formula	space group	method	result
Pd₄GeSi₃	#6	r2SCAN meta-GGA	worst-axis ρ0λ 18.2 ×10⁻¹⁶ Ω m²
PaHSeI	#160	HSE06 hybrid DFT	magnitude of the largest Pa magnetic moment within atomic spheres 0.79 μB
TlH₂AsO₄	#43	r2SCAN meta-GGA	E_form -1.18 eV/atom
Fr₂NaMnAs₂ (francium sodium manganese arsenide)	#72	r2SCAN+rVV10	shortest Mn–As distance 2.54 Å; shortest Na–As distance 2.96 Å; shortest Fr–As distance 3.68 Å
Mn₂Al₅ intermetallic	#12	r2SCAN meta-GGA	theoretical band gap 0.00 eV
K₂TlRh₃F₁₂ (potassium thallium rhodium fluoride)	#166	r2SCAN meta-GGA	cell volume per atom 15.9 Å^3/atom
RbScPuBr₆ (rubidium scandium plutonium bromide)	#163	r2SCAN+U	E_form -1.97 eV/atom
C₁₉H₁₆N₂OS	#1	r2SCAN+rVV10	elastic constant C45 -0.4 GPa; elastic constant C46 0.5 GPa; elastic constant C56 -1.9 GPa
Au2GeSb	Pmmn	r2SCAN meta-GGA	electric field gradient Vzz at Ge 0.91 ×10²¹ V/m²; EFG asymmetry (Ge) 0.84; absolute value of eQV_zz/h at the germanium nucleus 4.31 MHz; max. NQR freq. (Ge) 0.675 MHz; electric field gradient Vzz at Sb 3.48 ×10²¹ V/m²; EFG asymmetry (Sb) 0.38
TiTaFe₂ intermetallic	#225	r2SCAN meta-GGA	cell volume per atom 13.7 Å^3/atom
LiScC₂N₄	#60	r2SCAN meta-GGA	energy above the convex hull 0.0 meV atom⁻¹; atomisation energy per atom 5.85 eV/atom; crystallographic density Dx 2.38 g/cm^3
YMgInAl intermetallic	#47	r2SCAN meta-GGA	worst-axis ρ0λ 18.0 ×10⁻¹⁶ Ω m²
Tb₃Al₂ intermetallic	#136	r2SCAN meta-GGA	worst-axis ρ0λ 61.7 ×10⁻¹⁶ Ω m²
MnRu2As	Fm-3m	r2SCAN meta-GGA	g(EF) 0.44 per eV per atom
Pd₉Pt₂Ag intermetallic	#123	r2SCAN meta-GGA	theoretical E_gap with SO coupling 0.00 eV
RhIrGe2	P21/m	r2SCAN meta-GGA	imaginary part of the dielectric constant due to interband transitions at 0.5 eV 21; imaginary part of the dielectric constant due to interband transitions at 0.75 eV 12; imaginary part of the dielectric constant due to interband transitions at 1 eV 9.9; imaginary part of the dielectric constant due to interband transitions at 1.25 eV 10; imaginary part of the dielectric constant due to interband transitions at 1.5 eV 12; imaginary part of the dielectric constant due to interband transitions at 2 eV 15